First-principles data

Calculations on a Ta atom (in C12H29N3Ta; bonded to 3 N, and to 3 O of the surface) of the adsorbed product of the step O-H* + Ta(NtBu)(NEt2)3 → O-Ta(NtBu)(NEt2)2* + HNEt2 on surface-hydroxylated m-HfO2(001) (7.6 OH_br/nm²) (coverage 0.95 × 10¹⁴ cm⁻²) with HSE06 ΔSCF on r²SCAN+rVV10 geometries (remark: its lab check passed, but had no case like this; its calibration, in a metal, may not carry over; the product may have lower forms; less sure for a transition metal in a compound) yield a Ta 4f7/2 BE (vs. E_vac of the adsorbate-free surface, one-point calibration to experiment) of 29.20 eV.
Calculations on sulfur replacing carbon complexed with vanadium replacing silicon in 4H-silicon carbide (4H host, defect with charge +1 and trigonal C3v symmetry) with HSE06 at r²SCAN's lattice yield a mean separation of the defect's sulfur atom from 3 neighbouring silicon atoms of 2.176 Å.
Calculations on zirconium replacing aluminum complexed with zirconium replacing aluminum (Zr_Al–Zr_Al) in alpha-aluminium oxide (q = -1, S = 1/2, approximately C_i symmetry) with HSE06 yield a total aluminum spin population of 0.03 electrons, a total oxygen spin population of 0.30 electrons and a total zirconium spin population of 0.67 electrons.
With transition-state theory on r²SCAN+rVV10, we obtain for a lone In adatom on bare wurtzite ZnO(10-10) (remark: this method missed its lab check on barriers; may depend on the cell and k-mesh) a k_hop per path along the easiest direction (T = 25 °C) of 4.6e+07 s⁻¹, a k_hop per path along the easiest direction (T = 100 °C) of 3.7e+08 s⁻¹, a k_hop per path along the easiest direction (T = 250 °C) of 4e+09 s⁻¹ and a k_hop per path along the easiest direction (T = 400 °C) of 1.5e+10 s⁻¹.
Calculations on the band of the torsion of OH bonded to Si (mixed with the bend of OH bonded to Hf; one mode per cell) at the reacting site after the step O-Hf(C5H5)2Cl* + H2O → O-Hf(C5H5)2(OH)* + HCl (earlier: HfCp2Cl2 binds at O-H and loses Cl as HCl) on α-cristobalite SiO2(101) with 4.9 single silanols per nm² (1.6 nm² cell) with r²SCAN+rVV10 (remark: not checked against measurements; the product may have lower forms) yield an absolute IR intensity A per cell (E-field perpendicular to the surface) of 0.1 km/mol.
With HSE06 on r²SCAN geometries, we obtain for a Ga atom (bonded to 4 O at 1.78 to 1.94 Å) in amorphous In-Ga-Zn oxide (In:Ga:Zn = 1:4:1) (defect-free, quenched sample 6) (remark: such values missed their lab check; a learned potential made the glass) a nuclear quadrupole coupling constant C_Q of ⁷¹Ga of 25.0 MHz.
With r²SCAN, we obtain for Bi substituted at the Ta position in non-crystalline Ru37Ta37N26 (mean of the per-site values) (remark: not checked against measurements; a learned potential made the glass; only 2 sites gave a value; sites were chosen for an easy hop of the host's atom) an activation barrier for a jump into an adjacent vacant Ta site of 0.77 eV.
With harmonic transition-state theory on r²SCAN+rVV10//rev-vdW-DF2, we obtain for WBr5* → WBr4* + Br* on Cl-precovered, Si-terminated tetragonal WSi2(112) (6.4 Cl/nm²) (simulation cell of 1.24 nm² in the surface plane) (remark: the same calculation in rev-vdW-DF2 missed its lab check on clean surfaces' barriers; the surface itself rearranges; the layer rearranges into a higher form than its reference, and a lower one may exist; the layer has a lower arrangement that the search missed; may include a further rebuilding of the surface; may be too fast, as any rise to the separated fragments isn't counted) a log10 k_f(200 °C) in s⁻¹ of 10.6, a log10 k_f(300 °C) in s⁻¹ of 10.9 and a log10 k_f(400 °C) in s⁻¹ of 11.1.
With r²SCAN, we obtain for Sn substituting for Ir at the Σ3 (111)[1-10] symmetric tilt grain boundary in CsCl-type IrAl (one solute atom per 0.62 nm²) (remark: not checked against measurements) a solute segregation energy to the energetically preferred site from a substitutional site in bulk IrAl (negative if bound) of -3.19 eV.
With r²SCAN on HSE06 geometries, we obtain for Sc on Ge's site in rutile GeO2 in P42/mnm (charge 0, spin 1/2, about Cs symmetry, nucleus: O with 3 Ge at 1.89 to 1.91 Å, 2.61 Å from the atom with the most spin, mean of 2 alike) an eQV_zz/h at the ¹⁷O nucleus of 7.03 MHz and a net spin within the atom's Voronoi cell of 0.044 electrons.
Calculations on the reaction Hf* + F* + H2(g) → HfH* + HF(g) at a top Hf atom (originally bonded to 6 F) on HfF4(-111) (1.78 nm² cell) with ωB97M-V//r²SCAN+rVV10 (remark: not checked against measurements) yield an energy of reaction for ligand uptake of 2.03 eV.
With r²SCAN with HSE06 band edges, we obtain for nickel replacing germanium (Ni_Ge) in GeSi3 in P-4m2, No. 115 (ordered alloy) (remark: this method missed its lab check) a q_max (stable charge states) of 1 e.
With PBEsol on rescaled RPBE geometries, we obtain for vacancy-trapped sulfur in cobalt in Fm-3m, No. 225 (ferromagnetic, S with 12 Co neighbors, vacancy formation included, S referenced to gas-phase S2) (remark: not checked against measurements; it has a very soft mode at the vacancy, so its vibrations are rough) an energy of solution E_sol corrected for zero-point vibrations using RPBE frequencies of -0.61 eV.
Calculations on an Al atom (bonded to 1 F at 1.70 Å and 4 O at 1.82 to 2.03 Å; bonded to the added F; 2.3 Å into the amorphous Al2O3 from the interface) at an As dangling bond (backed by one As, one Ga and one In) with added F (charge -2; at the interface) in a stack of Al2O3/As-terminated In0.5Ga0.5As(001) with PBEsol ΔSCF on HSE06 geometries (remark: atoms' shifts narrowly missed their lab check; one small model of the interface; the alloy is an ordered stand-in; the passivant doesn't stay bonded at the defect; the defect has rebonded away from its first site; the frozen core made Al's shifts 12% off in test molecules) yield an Al 2p core-level shift (CLS) referenced to the same atom in the defect-free cell of -1.05 eV, an initial-state Al 2p binding energy shift relative to the same atom in the defect-free structure of -1.12 eV and a ΔE_B^final(Al 2p), screening term only, vs. the same atom without the defect of 0.07 eV.
Calculations on a surface Ga atom (bonded to 3 N, and to C of the adsorbate; 0.2 Å above the adsorbate-free surface's top heavy atom) beside reacted SiHMe3 (split into C2H7Si (on N) and CH3 (on Ga)) on bare (10-10) face of GaN (coverage 1.01 × 10¹⁴ cm⁻²) with HSE06 ΔSCF on r²SCAN+rVV10 geometries (remark: its lab check passed, but had no case like this; its calibration, in a metal, may not carry over; other products may be lower) yield a Ga 2p3/2 BE (vs. E_vac of the adsorbate-free surface, one-point calibration to experiment) of 1121.83 eV.
Calculations on the germanium–vacancy pair (Ge_C–V_C) in diamond (carbon) (charge -1, spin 1/2, about C2h symmetry, nucleus: C with 3 C at 1.51 to 1.54 Å and 1 Ge at 2.00 Å, 2.74 Å from the atom with the most spin, mean of 2 alike) with HSE06 yield a principal ¹³C hyperfine coupling constant of smallest magnitude of -12.4 MHz, a middle principal component of the carbon-13 HFC tensor (ordered by magnitude) of -12.7 MHz, a largest-magnitude principal value of the ¹³C hyperfine tensor of -16.1 MHz and a core-polarization contribution to the ¹³C isotropic hyperfine coupling constant of 1.35 MHz.
With PBE0-D3(BJ) on r²SCAN+rVV10 geometries, we obtain for the reaction Ti-O + H2S → Ti-SH + H-O of one molecule with one Ti-O bond in a-TiO2 (attack on Ti bonded to 6 O, cleaving one typical 1.96 Å bond to O that links 3 Ti, at 99° and 102° to that bond) (remark: a learned potential made the glass) a calculated zone-center band gap of the bare supercell before adding the molecule of 4.97 eV and a calculated cell bandgap at the Γ point with the molecule adjacent, prior to reaction of 4.25 eV.
Calculations on an O vacancy near the interface of orthorhombic HfO2(100) on amorphous SiO2 (5.0 Å into the amorphous SiO2 from interface 1, total charge 0, reaction: Si-Si + a free H atom → Si• + H-Si, or a bridge of H) with r²SCAN (remark: one path at one site in one model; an end point may not be fully relaxed; may include a change elsewhere in the stack; the start is hardly a minimum; not checked against measurements) yield an energy of the initial state relative to the neutral site alone and an isolated H atom of -0.07 eV.
Calculations on the gas-phase reaction CHCCHCCO → CHCCCCO + H with ωB97M(2)//PBE0-D3(BJ) yield a reaction enthalpy at 298 K of 347.8 kJ mol⁻¹.
With HISS, we obtain for silicon replacing aluminum complexed with a nitrogen vacancy (Si_Al–V_N) in wurtzite aluminum nitride (spin-polarized, total moment 0 μB at charge state +2 and 1 μB at charge state +1) (remark: the pair isn't bound at some charges; such values missed their lab check) a FWHM at 0 K of the luminescence from electron capture by a centre of charge +2 of 0.54 eV and a full width at half maximum of the emission band at 0 K for hole capture at charge +1 of 0.53 eV.
Calculations on the reaction C2H2* → CHC* + H* on Si-terminated ZrSi2(021) (axes c < a < b) with harmonic transition-state theory on optB88-vdW//rev-vdW-DF2 (remark: the same calculation in rev-vdW-DF2 missed its lab check on barriers) yield a log10 k_f(200 °C) in s⁻¹ of 4.9, a log10 k_f(300 °C) in s⁻¹ of 6.4, a log10 k_f(400 °C) in s⁻¹ of 7.4, a log10 k_b (s⁻¹ per site, unit coverages) at 300 °C of 6.7 and a log10 γ at 300 °C, γ = reaction probability per gas-surface collision of 0.0.
Calculations on the reaction Ni(CH2CHCH2)2* → Ni(CH2CHCH2)(CH2CHCH)* + H* on Si-terminated NiSi2(111) precovered with 5.2 CH2CHCH2 per nm² (1.15 nm² cell) with harmonic transition-state theory on RPBE//rev-vdW-DF2 (remark: the surface itself rearranges; it may split as it lands; the layer has a lower arrangement that the search missed; the layer rearranges into a higher form than its reference, and a lower one may exist; the search may have missed a lower arrangement of the layer; may be too fast, as any rise to the separated fragments isn't counted; the reactant is unbound in this method, so this means little) yield a log10 k_f(200 °C) in s⁻¹ of -21.4, a log10 k_f(300 °C) in s⁻¹ of -16.0 and a log10 k_f(400 °C) in s⁻¹ of -12.1.
Calculations on a Ga atom (bonded to 6 O at 1.92 to 2.18 Å) in amorphous Ga2O3 (quenched structure 8, no defects) with r²SCAN (remark: such values missed their lab check; a learned potential made the glass) yield a nuclear quadrupole coupling constant C_Q of ⁷¹Ga of 22.0 MHz and a η_Q of 0.36.
Calculations on SiMe3Cl adsorbed on bare Re(0001) (coverage 0.95 per nm², reacted: split into SiC3H9 (on Re) and Cl (on Re), 1 Si-Cl bond opened) with rev-vdW-DF2 (remark: the same calculation in r2SCAN+rVV10 missed its lab check; other products may be lower) yield an adsorption energy of the reacted state relative to the gas-phase molecule (negative if exothermic) of -1.78 eV.